First-principles data

Pt2PdNi3(11-20) slab [P3m1], thickness t = 5.3 Å; WC; net magnetization: 0.57 μB/atom
Sc4Cu2ZnAl [R-3m], V_Cu^0 center, 32-atom supercell; HSE06; near-Fermi-level density of states (DOS, window half-width ≈ 0.4 eV): 0.549 states/eV per atom
ScFeC2 [P4/nmm]; SevenNet-0 (machine-learned potential); mean atomic volume: 10.3 Å³/atom
Au7InSn2Sb2 [Fmmm]; MS-PBEl; near-Fermi-level density of states (DOS, window half-width ≈ 0.4 eV): 0.429 states/eV per atom
YZrCu2Ga2(11-20) slab [P-6m2], thickness t = 8.5 Å; r2SCAN; near-Fermi-level density of states (DOS, window half-width ≈ 0.2 eV): 0.893 states/eV per atom
NbWS3Te [Pm]; r2SCAN+D3(BJ); lattice constant a: 5.789 Å; unit cell dimension b: 3.348 Å; c-axis lattice parameter: 6.612 Å
CsVO3(010) slab [Pbcm], thickness t = 6.1 Å; r2SCAN; nearest-neighbor distance averaged over all atoms: 1.975 Å; extent of the slab's atomic coordinates along the surface normal: 4.845 Å; shortest interatomic contact: 1.637 Å
In6NP3As2 [Pm], neutral In-on-P antisite (site 1 of 3), 24-atom cell; PBEsol; average outward relaxation of the first-neighbor shell around the defect: 0.209 Å; maximum atomic displacement in the host lattice: 0.311 Å
Ba3Zn2Ge4 [C2/m], (110) surface, 8.2 Å film; PBEsol; vacuum work function: 3.04 eV
Hf3NbS8 [P-3m1], P_S center (site 3 of 4), 1/24 substitution; HSE06+D3(BJ); near-Fermi-level density of states (DOS, window half-width ≈ 0.4 eV): 0.260 states/eV per atom
FePt2Au(110) slab [P4/mmm], thickness t = 3.9 Å; PBEsol+DMFT; largest lasting magnetic moment of any d shell in the paramagnetic regime: 3.023 μ_B; largest instantaneous d-electron local moment: 3.148 μ_B
Ta2N [P-31m], V substituting for Ta, 1 in 18; r2SCAN; substitution energy: 0.17 eV
ScAgSnS4 [Imma]; TM; computed max. energy gap near E_F: 0.228 eV; computed ε(lowest unoccupied) − ε(highest occupied): 0.228 eV
TaWSi4 [P4/mmm], (110) surface, 11.4 Å film; PET-OMat-S (machine-learned potential); γ_surf: 2.02 J/m²
Ba2Zn(101) slab [I4/mcm], thickness t = 8.2 Å; optPBE-vdW; vacuum work function: 2.71 eV
W7Cr6 [R-3m]; PBEsol; ΔH_f: 0.10 eV/atom
Mn2NiAl3(110) slab [P4/mmm], thickness t = 3.9 Å; WC; maximum site-projected spin moment: 3.663 μ_B
Y3Co2Al9 [C2/m], neutral Co-on-Y antisite (17-fold site), 28-atom cell, from the pure elements; r2SCAN; defect formation enthalpy ΔH_f: 3.18 eV
Y3RuIn3Ge2 [P-62m]; PBEsol+DMFT; largest lasting magnetic moment of any d shell in the paramagnetic regime: 0.054 μ_B; largest instantaneous d-electron local moment: 1.451 μ_B; ratio of the quasiparticle effective mass to the band mass: 1.037
BaMn2PAs(100) slab [I4mm], thickness t = 7.6 Å; MACE-MPA-0 (machine-learned potential); γ_surf: 1.07 J/m²
BaTiPN [P4/nmm]; HSE06; computed VBM–CBM gap: 0.00 eV
Cd2ZnS2Te(010) slab [Cm], thickness t = 8.3 Å; r2SCAN+SOC (remark: doubtful: it includes the strain energy of another functional's geometry); γ_surf: 0.32 J/m²
CoNi2Cu2 [P-3m1]; HSE06; computed VBM–CBM gap: 0.00 eV
LaAgCu(110) slab [C2/m], thickness t = 7.7 Å; PBEsol; near-Fermi-level density of states (DOS, window half-width ≈ 0.2 eV): 0.775 states/eV per atom